First-principles data

Crystal	System	Functional	Remark	Largest gap diameter with the least tightly bound molecule missing [angstrom]	θ_vdW	Diameter of the largest pinhole in the layer [angstrom]	Average elevation of the molecules' outermost atoms above the surface [angstrom]
bare Pt(111)	full inhibitor layer of trimethoxy(propyl)silane (bound by Si(nPr)(OMe)3 → SiC6H15O3* + ½ H2), 1.67 nm² cell, 1.8 molecules per nm²	r²SCAN+rVV10	-	5.9	0.89	1.7	6.5
amorphous SiO2 with 4.1 OH per nm²	full inhibitor layer of 1-hexene (bound by BuCHCH2 + H* → C6H13*), 1.45 nm² cell, 3.4 molecules per nm²	r²SCAN+rVV10	one patch of a glass that a learned potential made; the slab has a lower form; this layer may not form	2.1	0.95	1.4	5.1
bare Cu(111) surface	full inhibitor layer of butanethiol (bound by BuSH → C4H9S* + ½ H2), 1.48 nm² cell, 6.1 molecules per nm²	r²SCAN+rVV10	-	2.2	0.97	0.4	7.9
bare Ru(0001) surface	full inhibitor layer of phenylphosphonic acid (bound by PhPO3H2 → PC6H6O3* + ½ H2), 1.57 nm² cell, 1.9 molecules per nm²	r²SCAN+rVV10	-	6.7	0.87	1.6	4.5
H-terminated Si₀.₅Ge₀.₅(100)-(2×1) (one H per dimer atom)	full inhibitor layer of (dimethylamino)trimethylsilane (bound by SiMe3(NMe2) + H* → SiC3H9* + C2H7N), 1.22 nm² cell, 2.4 molecules per nm²	r²SCAN+rVV10	this layer may not form	4.3	0.74	3.9	4.4
amorphous WO₃ surface bearing 4.1 OH groups per square nanometer, a model of the native oxide on W metal	full inhibitor layer of aniline (bound by aniline + OH* → C6H6N* + H2O), 1.46 nm² cell, 2.7 molecules per nm²	r²SCAN+rVV10	one patch of a glass that a learned potential made; this layer may not form	6.2	0.68	4.5	4.0
bare Mo(110) surface	full inhibitor layer of p-toluidine (bound by toluidine → C7H8N* + ½ H2), 1.54 nm² cell, 2.0 molecules per nm²	r²SCAN+rVV10	-	5.0	0.86	1.5	3.0
amorphous HfO2 with 6.7 OH per nm²	full inhibitor layer of methanethiol (bound by MeSH + OH* → CH3S* + H2O), 1.19 nm² cell, 3.3 molecules per nm²	r²SCAN+rVV10	one patch of a glass that a learned potential made	5.9	0.59	3.4	1.9
amorphous TiO₂ with 4.1×10¹⁴ OH/cm²	full inhibitor layer of acetic acid (bound by AcOH + OH* → C2H3O2* + H2O), 1.46 nm² cell, 4.1 molecules per nm²	r²SCAN+rVV10	one patch of a glass that a learned potential made	6.4	0.70	4.9	1.9
clean TiN(100)	full inhibitor layer of butylphosphonic acid (bound by BuPO3H2 → PC4H10O3* + ½ H2), 1.78 nm² cell, 5.6 molecules per nm²	r²SCAN+rVV10	its electronic state is in doubt	1.9	1	0.0	8.7
bare W(110)	full inhibitor layer of 1-hexene (bound by BuCHCH2 → C6H11* + ½ H2), 1.48 nm² cell, 3.4 molecules per nm²	r²SCAN+rVV10	-	3.0	0.97	0.7	6.2
amorphous Si₃N₄ film surface with NH₂ and NH site densities of 4.3 and 4.3 nm⁻², respectively	full inhibitor layer of trimethoxy(phenyl)silane (bound by SiPh(OMe)3 + H* → SiC8H11O2* + CH4O), 1.16 nm² cell, 1.7 molecules per nm²	r²SCAN+rVV10	one patch of a glass that a learned potential made; the slab has a lower form; this layer may not form	6.3	0.80	2.4	5.4
Mo native oxide, modeled as a-MoO₃ with 4.1 OH/nm²	full inhibitor layer of (dimethylamino)trimethylsilane (bound by SiMe3(NMe2) + H* → SiC3H9* + C2H7N), 1.46 nm² cell, 2.7 molecules per nm²	r²SCAN+rVV10	one patch of a glass that a learned potential made	6.2	0.79	2.3	2.9